PBEsol gives ordered Mg<sub>0.25</sub>Cd<sub>0.75</sub>S (P-43m) (under biaxial strain of -0.8% in the (001) plane) (remark: without LO-TO splitting) a top zone-centre optical mode of 335 cm⁻¹. PBEsol predicts that AsAuSr<sub>2</sub> (R3m) (remark: without LO-TO splitting) has a top zone-centre optical mode of 155 cm⁻¹. r²SCAN predicts that NaCd2AlS4 (I-42m) (remark: without LO-TO splitting) has a top zone-centre optical mode of 442 cm⁻¹. HSE06 predicts that CdGeO<sub>5</sub>Si (C2/c) (remark: without LO-TO splitting) has a top zone-centre optical mode of 932 cm⁻¹. PBEsol gives BrCs<sub>2</sub>F<sub>5</sub>KMo (I4mm) (under biaxial strain of -3% in the (001) plane) (remark: without LO-TO splitting) a top zone-centre optical mode of 483 cm⁻¹. r²SCAN predicts that ordered Hf<sub>0.5</sub>Zr<sub>0.25</sub>Ti<sub>0.25</sub>O<sub>2</sub> (Cmm2) (under biaxial strain of -2.4% in the (001) plane) (remark: without LO-TO splitting) has a top zone-centre optical mode of 846 cm⁻¹. PBEsol gives Ir<sub>3</sub>O<sub>8</sub>Ti (R-3) (remark: without LO-TO splitting) a top zone-centre optical mode of 681 cm⁻¹. PBEsol predicts that Cu3BiS4 (I-42m) (remark: without LO-TO splitting) has a top zone-centre optical mode of 305 cm⁻¹.